Computed values

| formula | symmetry | system | theory | remark | result |
|---|---|---|---|---|---|
| AlB$_2$N$_2$P | Imm2 | neutral P-site vacancy (V$_{\mathrm{P}}$), simulation box of 30 atoms | PBEsol | - | mean density of states in a window of roughly ±0.4 eV centred on E$_F$ 0.120 states/eV per atom |
| YRh$_3$B | R-3m | Zr substituting for Y (Zr$_{\mathrm{Y}}$), sublattice concentration 1/7 | LAK | doubtful | mean density of states in a window of roughly ±0.4 eV centred on E$_F$ 0.474 states/eV per atom |
| TaNb$_3$C$_3$ | R3m | - | PBE | - | mean density of states in a window of roughly ±0.4 eV centred on E$_F$ 0.382 states/eV per atom |
| GeSb2Te4 | R-3m | Si substituting for Sb, 1 in 8 | PBEsol | - | mean density of states in a window of roughly ±0.4 eV centred on E$_F$ 0.413 states/eV per atom |
| TiPtSe$_4$ | P-3m1 | - | GFN1-xTB (tight binding) | doubtful: it relaxed to a cell whose proportions differ from the given one's by over 8% | mean density of states in a window of roughly ±0.4 eV centred on E$_F$ 0.909 states/eV per atom |
| ordered WGe$_{0.25}$Si$_{1.75}$ | Amm2 | neutral Si-site vacancy (V$_{\mathrm{Si}}$) (site 3 of 5), simulation box of 24 atoms | PBE | - | mean density of states in a window of roughly ±0.4 eV centred on E$_F$ 0.340 states/eV per atom |
| HfTaNbC$_3$ | I4mm | B substituting for C (B$_{\mathrm{C}}$) (next to 4 Hf, 1 Nb and 1 Ta), dopant: B, 6.67% | PBE | - | mean density of states in a window of roughly ±0.4 eV centred on E$_F$ 0.323 states/eV per atom |
| Cd6S4TeSe | Cm | - | PBEsol | - | mean density of states in a window of roughly ±0.4 eV centred on E$_F$ 0.129 states/eV per atom |
| SnSi4CGe4 | Cm | neutral Ge vacancy (site 1 of 4), 30-atom cell | GFN1-xTB (tight binding) | - | mean density of states in a window of roughly ±0.4 eV centred on E$_F$ 0.266 states/eV per atom |
| TiTaAlC | P-3m1 | neutral C vacancy (next to 6 Ti), 32-atom cell | PBEsol | - | mean density of states in a window of roughly ±0.4 eV centred on E$_F$ 0.418 states/eV per atom |
| Cu$_2$TlTe$_2$ | I4/mmm | - | PBEsol | - | mean density of states in a window of roughly ±0.4 eV centred on E$_F$ 0.347 states/eV per atom |
| NiAs-type PtSn | P63/mmc | - | TPSS | - | mean density of states in a window of roughly ±0.4 eV centred on E$_F$ 0.377 states/eV per atom |
| GeSi$_6$C$_6$Sn | Cm | neutral Si-site vacancy (V$_{\mathrm{Si}}$) (site 3 of 6), simulation box of 42 atoms | GFN1-xTB (tight binding) | - | mean density of states in a window of roughly ±0.4 eV centred on E$_F$ 0.212 states/eV per atom |
| Mn$_2$RuPtP$_2$ | Pmn2$_1$ | - | WC | - | mean density of states in a window of roughly ±0.4 eV centred on E$_F$ 0.447 states/eV per atom; spin polarization near E$_F$ -21.49 %; highest spin magnetic moment among all atomic sites 3.050 Bohr magnetons |
| Ga4Al2N5P | P3m1 | - | r2SCAN | - | mean density of states in a window of roughly ±0.4 eV centred on E$_F$ 0.043 states/eV per atom |
| ordered Hf$_{0.5}$Ti$_{0.5}$Ge | Pmma | - | PBEsol | - | mean density of states in a window of roughly ±0.4 eV centred on E$_F$ 0.540 states/eV per atom |
| Pt$_4$Bi$_3$Sb$_5$ | R3 | - | optB88-vdW | - | mean density of states in a window of roughly ±0.4 eV centred on E$_F$ 0.273 states/eV per atom |
| TaWSi$_4$ | F222 | - | PBE | - | mean density of states in a window of roughly ±0.4 eV centred on E$_F$ 0.380 states/eV per atom |
| B20 manganese silicide | - | Zn substituting for Si (Zn$_{\mathrm{Si}}$), dopant: Zn, 12.5% | PBEsol | - | mean density of states in a window of roughly ±0.4 eV centred on E$_F$ 0.774 states/eV per atom; spin polarization near E$_F$ -13.25 %; cell spin magnetic moment 8.963 Bohr magnetons; highest spin magnetic moment among all atomic sites 1.491 Bohr magnetons |
| LiGe | I4$_1$/amd | - | r2SCAN | - | mean density of states in a window of roughly ±0.4 eV centred on E$_F$ 0.203 states/eV per atom |
| ZrVS$_4$ | - | two-dimensional structure | r2SCAN+rVV10 | - | mean density of states in a window of roughly ±0.4 eV centred on E$_F$ 0.391 states/eV per atom; spin polarization near E$_F$ 93.17 %; highest spin magnetic moment among all atomic sites 1.206 Bohr magnetons |
| RuCoSi$_2$ | P4/mmm | - | PBEsol | - | mean density of states in a window of roughly ±0.4 eV centred on E$_F$ 0.495 states/eV per atom |
| RuCu$_4$Al$_{10}$ | R-3m | - | PBEsol | - | mean density of states in a window of roughly ±0.4 eV centred on E$_F$ 0.341 states/eV per atom |
| NbMoS$_2$Se$_2$ | P-6m2 | - | GFN1-xTB (tight binding) | - | mean density of states in a window of roughly ±0.4 eV centred on E$_F$ 0.535 states/eV per atom |